DFT results

When the reactant complex of the gas-phase abstraction Ru(cymene)(chd) + OH → Ru(cyclo[C(CH(CH3)2)CHCHC(CH2)CHCH])(chd) + H2O (doublet; chd: 1,3-cyclohexadiene, cymene: p-cymene) is calculated with r²SCAN-D4//ωB97X-D3(BJ) (remark: not checked against measurements), the relative enthalpy at 298 K (vs. separated reactants) is -146.2 kJ mol⁻¹.

When the reaction NH2NH* → NH2N* + H* on N-terminated ε-TaN(10-11) is calculated with harmonic transition-state theory on optB88-vdW//rev-vdW-DF2 (remark: the same calculation in rev-vdW-DF2 missed its lab check on barriers), the log10 k_fwd (s⁻¹) at 200 °C is 5.3, the log10 k_fwd (s⁻¹) at 300 °C is 6.6, the log10 k_fwd (s⁻¹) at 400 °C is 7.6 and the log10 of the reverse rate constant in s⁻¹ at 300 °C, per site at unit coverages is -1.9.

When a Zn atom (bonded to 4 O; 3.25 Å from the defect) at an O vacancy holding two H (charge 0; as two H on metals; the missing O was bonded to 3 In and 1 Ga; nearest metals Ga at 1.9 Å, In at 2.3 Å, In at 2.4 Å, In at 2.8 Å and In at 3.6 Å) in amorphous InGaZnO₄ with a low mass density of 5.53 g cm⁻³ is calculated with DFT-r2SCAN (remark: not checked against measurements; a learned potential made the glass; includes a lasting rearrangement of the glass; with the core hole its sign may differ), the initial-state chemical shift of the Zn 1s binding energy from its mean in the defect-free film is -0.07 eV and the initial-state chemical shift of the Zn 1s XPS binding energy from the same atom's defect-free value is -0.61 eV.

When the etch step (*O)2Si(OH)2 + H2O(g) + H2O(g) → (*O)Si(OH)3 + *OH + H2O(g) (H2O breaking the Si-O back bond, with a second H2O as the proton's relay) on amorphous SiO₂ with a surface OH concentration of 4.1 × 10¹⁴ cm⁻² (initial d(Si–O) = 1.60, 1.63, 1.64, 1.64 Å at one Si site, 1.45 nm² supercell) is calculated with r²SCAN+rVV10 (remark: one patch of a glass that a learned potential made; one site of one small amorphous model; the surface is metastable, as it has a lower form), the Bader charge of the reacting Si at the TS is 3.35 e.

We ran transition-state theory on ωB97M(2)//PBE0-D3(BJ) on the gas-phase reaction Zr(OiPr)4 + NH3 → Zr(NH2)(OiPr)3 + iPrOH (remark: not checked against measurements; the saddle lies below the separated products; the barrier from the reactants' complex may be much higher) and found that its base-10 logarithm of the per-molecule reaction rate in s⁻¹ at 200 °C and p(co-reactant) = 100 Pa is -4.1, its base-10 logarithm of the per-molecule reaction rate in s⁻¹ at 300 °C and p(co-reactant) = 100 Pa is -3.2 and its base-10 logarithm of the per-molecule reaction rate in s⁻¹ at 400 °C and p(co-reactant) = 100 Pa is -2.6.

When decohesion between adjacent (110) planes in titanium carbide (TiC) (Fm3̄m) (interlayer spacing 1.53 Å at the cut, mixed Ti/C termination on both faces) is calculated with PBEsol on rescaled r²SCAN geometries (remark: not checked against measurements), the ideal work of separation to form two surfaces relaxed with (1×1) periodicity is 8.02 J/m^2, the rigid decohesion energy (sum over both surfaces, no relaxation) is 8.57 J/m^2 and the critical stress σc for rigid cleavage, estimated at the r²SCAN peak-stress opening is 55.2 GPa.

We ran ωB97M-V/SMD//B3LYP-D4 on the first transition state in the aqueous cleavage of the Si-N bond of Si(NH2)2F-NHSiH3 (a cluster model of silicon nitride) by HCl (3 further explicit waters, etchant at 1 mol/L, its parts already together, associative path; at this point: Si-O forms) and found that its Wiberg bond index of the Si–N bond to the leaving group is 0.82, its q_IAO(central Si) is 1.87 e, its partial charge on the leaving nitrogen from intrinsic atomic orbital analysis is -1.20 e and its bond order (Wiberg) of the nascent Si–O bond is 0.12.

When gaseous SiH2(OH2)⁻ (doublet, in loosely held pieces, anion of: aquadihydridosilicon) is calculated with ωB97X-D3(BJ), the E_ZPE is 0.956 eV, the lowest harmonic vibrational frequency is 105 cm-1 and the maximum harmonic vibrational wavenumber is 3888 cm-1.

We ran B3LYP-D4/C-PCM on the intermediate in the aqueous cleavage of the Ga-O bond of GaF2(H2O)-OGa(OH)2(H2O) (a cluster model of Ga2O3) by HF (3 further explicit waters, etchant at 1 mol/L, a path on which the metal first binds the new group; at this point: with the bond whole and a new group other than water on the metal) and found that its Ga(central)–O(leaving) bond length is 1.936 Å.

We ran r²SCAN+rVV10 on a free-standing (001) film of 6 cation layers cut from polar orthorhombic (Pca21) ZrO2 (polar axis c, 1×2 cell, with 2 × (OH⁻ added on the positive face and H⁺ added on the negative face) per 53 Å² cell) (remark: not checked against measurements) and found that its effective coordination number CN_eff for cation plane 1, starting from the surface with positive polarization charge is 5.4, its effective coordination number CN_eff for cation plane 2, starting from the surface with positive polarization charge is 6.8, its effective coordination number CN_eff for cation plane 3, starting from the surface with positive polarization charge is 6.7, its effective coordination number CN_eff for cation plane 4, starting from the surface with positive polarization charge is 6.7, its effective coordination number CN_eff for cation plane 5, starting from the surface with positive polarization charge is 6.6 and its effective coordination number CN_eff for cation plane 6, starting from the surface with positive polarization charge is 5.4.

We ran r²SCAN+rVV10 on a parallel bilayer of H-MoTe2 in AbA AbA stacking (under a normal load of 4 GPa, stacking sequence read from the bottom, uppercase = anion) (remark: not checked against measurements) and found that its relative enthalpy ΔH with respect to AbA BcB stacking is 262.25 meV per unit cell and its interlayer separation measured between the facing planes of atoms is 3.793 Å.

When an isolated 0.84 nm thick (001) slab of nickel monosilicide (NiSi) (Pnma) (12-atomic-layer slab, both surfaces Si-terminated, unrelaxed spacing of 0.59 Å to the subsurface Ni layer, ordered Cl adlayer (5.9 atoms/nm²) on the top surface, T = 300 K, transport along [100]) is calculated with RPBE on rescaled r²SCAN geometries (remark: not checked against measurements), the Sharvin conductance per width GSh/W at a Fermi-level offset of -0.2 eV is 4.18 G₀/nm, the Sharvin conductance per width GSh/W at a Fermi-level offset of -0.1 eV is 4.79 G₀/nm, the Sharvin conductance per width GSh/W at a Fermi-level offset of +0.1 eV is 3.88 G₀/nm and the Sharvin conductance per width GSh/W at a Fermi-level offset of +0.2 eV is 4.36 G₀/nm.